| formula | symmetry | system | method | remark | result |
|---|---|---|---|---|---|
| monoclinic HfO2 | P21/c | P on Hf's site, net spin 0 μB at charge +1 and 1 μB at charge 0, in a metastable form at charge 0 | HSE06 | one charge is never the lowest (negative U); the host also self-traps holes; such values missed their lab check | FWHM at 0 K of the luminescence from hole capture by a centre of charge 0 0.54 eV |
| baddeleyite (ZrO₂) | - | point defect Hᵢ, M_tot = 1 μ_B at q = 0, M_tot = 0 μ_B at q = -1, metastable state at q = -1 | HISS | one charge is never the lowest (negative U); a lower electronic state was found; the host also self-traps holes; such values missed their lab check | FWHM at 0 K of the luminescence from hole capture by a centre of charge -1 0.51 eV |
| β-Si3N4 | P63/m | Re on Si's site, net spin 1 μB at charge -4 and 2 μB at charge -5, in a metastable form at charge -4 | HISS | one charge is never the lowest (negative U); a lower electronic state was found; an unsure charge correction; such values missed their lab check | spectral width of the emission at T = 0 K (e⁻ capture, initial q = -4) 0.52 eV; FWHM at 0 K of the luminescence from hole capture by a centre of charge -5 0.51 eV |
| 4H-SiC | - | V(C)-B(Si), on the hexagonal site of C and the quasi-cubic site of Si, magnetic moment 0 μB at charge +1 and 1 μB at charge 0, metastable configuration at charge +1 | HSE06 | such values missed their lab check | spectral width of the emission at T = 0 K (e⁻ capture, initial q = +1) 0.34 eV; FWHM at 0 K of the luminescence from hole capture by a centre of charge 0 0.39 eV |
| diamond cubic Si | Fd-3m | Cr on Si's site, net spin 2 μB at charge 0 and 3 μB at charge -1 | HISS | may be a broken-symmetry spin state; such values missed their lab check | spectral width of the emission at T = 0 K (e⁻ capture, initial q = 0) 0.11 eV; FWHM at 0 K of the luminescence from hole capture by a centre of charge -1 0.12 eV |
| HfZrO4 | Pc | Cu on Hf's site, net spin 3 μB at charge 0 and 2 μB at charge -1 | DD-r²SCAN | the same atoms are lower as another defect; the spin is unsure; such values missed their lab check | spectral width of the emission at T = 0 K (e⁻ capture, initial q = 0) 0.49 eV |
| Ga1 In1 O4 Zn1 | P2/m | point defect P(O), cation-ordered structure, O site coordinated by 2 Ga + 2 Zn, average distance 2.03 Å, total magnetic moment 1 μB for q = 0 and 0 μB for q = -1, metastable configuration for q = -1 | HISS | one charge is never the lowest (negative U); such values missed their lab check | FWHM at 0 K of the luminescence from hole capture by a centre of charge -1 0.42 eV |
| alpha-Al₂O₃ | R-3c | point defect Hf(Al), M_tot = 0 μ_B at q = -1, M_tot = 1 μ_B at q = -2 | DD-r²SCAN | such values missed their lab check | FWHM at 0 K of the luminescence from hole capture by a centre of charge -2 0.70 eV |
| hexagonal GaN | - | V(Ga)-F(N), M_tot = 1 μ_B at q = +2, M_tot = 2 μ_B at q = +1 | HISS | the spin is unsure; may be a broken-symmetry spin state; such values missed their lab check | spectral width of the emission at T = 0 K (e⁻ capture, initial q = +2) 0.41 eV |
| ZB GaAs | - | point defect V(As), M_tot = 0 μ_B at q = +3, M_tot = 1 μ_B at q = +2 | r2SCAN | one charge is never the lowest (negative U); one charge would lose its carrier to a band; such values missed their lab check | spectral width of the emission at T = 0 K (e⁻ capture, initial q = +3) 0.13 eV |
| zinc blende InP | - | point defect Ga(P), M_tot = 0 μ_B at q = +4, M_tot = 1 μ_B at q = +3, metastable state at q = +3 | DD-r²SCAN | it has rearranged away from the named sites; one charge is never the lowest (negative U); such values missed their lab check | spectral width of the emission at T = 0 K (e⁻ capture, initial q = +4) 0.09 eV |
| β-Ga₂O₃ | - | point defect Fe(Ga), Ga site in a shell of 6 O, mean radius 2.00 Å, charge states +1 and 0 with net moments of 4 μB and 5 μB respectively | HISS | the spin is unsure; such values missed their lab check | spectral width of the emission at T = 0 K (e⁻ capture, initial q = +1) 0.63 eV |
| quartz (SiO₂) | P3₂21 | point defect Hg(Si), M_tot = 0 μ_B at q = 0, M_tot = 1 μ_B at q = -1, metastable state at q = 0 | HSE06 | a lower electronic state was found; such values missed their lab check | spectral width of the emission at T = 0 K (e⁻ capture, initial q = 0) 0.49 eV; FWHM at 0 K of the luminescence from hole capture by a centre of charge -1 0.49 eV |
| sinoite (Si₂N₂O) | - | point defect V(O), M_tot = 0 μ_B at q = +2, M_tot = 1 μ_B at q = +1 | r2SCAN | one charge is never the lowest (negative U); such values missed their lab check | spectral width of the emission at T = 0 K (e⁻ capture, initial q = +2) 0.68 eV |
| diamond-cubic Ge | - | Hᵢ-C(Ge), M_tot = 1 μ_B at q = 0, M_tot = 0 μ_B at q = -1, metastable state at q = -1 | r2SCAN | such values missed their lab check | FWHM at 0 K of the luminescence from hole capture by a centre of charge -1 0.13 eV |